1. amorphous Ga25Si25S28Se22: r2SCAN with HSE06's shift (remark: a learned potential made the glass) RI at 1550 nm 2.590
2. Hf0.64Lu0.36O1.82 glass: DFT-r2SCAN (remark: a learned potential made the glass) total dielectric constant (electronic + ionic) 18.2
3. Ag0.14Si0.27S0.59 glass: r2SCAN with HSE06's shift (remark: a learned potential made the glass; this method failed a lab check: Tauc gap, between like materials) calculated Tauc bandgap Eg 2.78 eV
4. Ge0.24Se0.76 glass: r2SCAN with HSE06's shift (remark: a learned potential made the glass; this method failed a lab check: Tauc gap, between like materials) calculated Tauc bandgap Eg 1.88 eV
5. Al0.69Ba0.31O1.345 glass: DFT-r2SCAN (remark: a learned potential made the glass) total dielectric constant (electronic + ionic) 10.8
6. amorphous La92Zr8 oxide: r2SCAN with HSE06's shift (remark: a learned potential made the glass) calculated Tauc bandgap Eg 5.06 eV, RI at 633 nm 2.089
7. Ge0.215As0.14S0.645 glass: a learned potential mass per unit volume 2.618 g cm⁻³, atomic number density 33.70 atoms/nm³, average coordination number 2.575
8. Hf0.5Si0.23Lu0.16Al0.11O1.865 glass: r2SCAN with HSE06's shift (remark: a learned potential made the glass) calculated Tauc bandgap Eg 5.73 eV, RI at 633 nm 1.881
9. amorphous Zr53Pb24Bi23 oxide: r2SCAN+rVV10 (remark: a learned potential made the glass) density (d) 6.913 g cm⁻³, E 67.8 GPa, mean cationic coordination number ⟨CN⟩ 5.60, mean bond length ⟨d⟩ 2.212 Å, formation energy per atom -2.69 eV atom⁻¹
10. B0.6C0.35Si0.05 glass (ρ = 2.369 g/cm³): DFT-r2SCAN (remark: a learned potential made the glass) total dielectric constant (electronic + ionic) 14.3
11. S0.3Te0.3Ge0.2Se0.2 glass: r2SCAN with HSE06's shift (remark: a learned potential made the glass; this method failed a lab check: Tauc gap, between like materials) calculated Tauc bandgap Eg 1.11 eV
12. C glass (ρ = 3.394 g/cm³): r2SCAN+rVV10 (remark: a learned potential made the glass) E 961 GPa, average coordination number 3.94, mean bond length ⟨d⟩ 1.533 Å, formation energy per atom 0.554 eV atom⁻¹, hydrostatic pressure 11 GPa
13. Si0.5K0.25Na0.15P0.1O1.45 glass: r2SCAN with HSE06's shift (remark: a learned potential made the glass) calculated Tauc bandgap Eg 6.00 eV, RI at 633 nm 1.480
14. B0.5Ca0.22Si0.2Al0.08O1.49 glass: DFT-r2SCAN (remark: a learned potential made the glass) total dielectric constant (electronic + ionic) 5.93
15. amorphous Co75B20Ta5: DFT-r2SCAN (remark: a learned potential made the glass) density (d) 9.160 g cm⁻³, average coordination number 12.2, mean bond length ⟨d⟩ 2.425 Å, formation energy per atom 0.00564 eV atom⁻¹
16. Ge0.18As0.3Te0.52 glass: r2SCAN with HSE06's shift (remark: a learned potential made the glass; this method failed a lab check: Tauc gap, between like materials) calculated Tauc bandgap Eg 0.723 eV